HSE06 run on rutile GeO2 (space group P42/mnm), interstitial W, in the lowest form on its migration path (remark: a rival form or path lies close; not checked against measurements) finished: relaxation volume for q = +3, EF at the VBM = 30.7 Å^3, trace of the relaxation volume tensor for q = +3, EF at the CBM = 56.0 Å^3
HSE06 run on α-quartz SiO2 (space group P3221), Zr on Si's site next to a vacancy of Si, in its lowest form at each charge (remark: not checked against measurements) finished: relaxation volume of the defect with charge 0 = 3.3 Å^3, formation energy sensitivity to equibiaxial tensile strain in the (001) plane for the defect with charge 0, ∂E_form/∂ε = -61 meV/%, minimum ∂E_form/∂ε over orientations, uniaxial tension along [100] with lateral relaxation, charge state 0 = -58 meV/%, rate of change of the formation energy with uniaxial-stress tensile strain along [100], q = 0, highest value over orientations = -12 meV/%